Calculated properties

With GGA-PBEsol, we obtain for the rhombohedral InGaP₂(11-20) surface (R-3m) (5.6 Å thin film) a density of states within about 0.2 eV of the Fermi energy of 0.688 states/eV per atom.
Calculations on the rhombohedral InAlNSb(11-20) surface (R3m) (5.8 Å thin film) with LDA (remark: doubtful) yield a density of states within about 0.2 eV of the Fermi energy of 0.146 states/eV per atom.
With GGA-PBEsol, we obtain for the monoclinic RuNiSi₄(1 0 0) surface (C2/m) (6.2 Å thin film) a density of states within about 0.2 eV of the Fermi energy of 0.451 states/eV per atom.
With LDA, we obtain for the (0001) surface of rhombohedral Sb (R-3m) (14.7 Å film) (remark: doubtful: the k-mesh, or the interpolation on it, may be too coarse) a density of states within about 0.2 eV of the Fermi energy of 0.126 states/eV per atom.
With GGA-PBE, we obtain for the hexagonal rhenium(0001) surface (P6₃/mmc) (6.7 Å thin film) a density of states within about 0.2 eV of the Fermi energy of 1.136 states/eV per atom.
Calculations on the hexagonal HfZr₃N₄(11-20) surface (P-6m2) (7.9 Å thin film) with GGA-PBEsol yield a density of states within about 0.2 eV of the Fermi energy of 0.584 states/eV per atom.
Calculations on a sheet of TiSnSe4 (P2/m) (2 layers) with GGA-PBE yield a density of states within about 0.2 eV of the Fermi energy of 0.221 states/eV per atom.
With GGA-PBE, we obtain for the hexagonal HfZr(11-20) surface (P-6m2) (4.8 Å thin film) a density of states within about 0.2 eV of the Fermi energy of 1.291 states/eV per atom.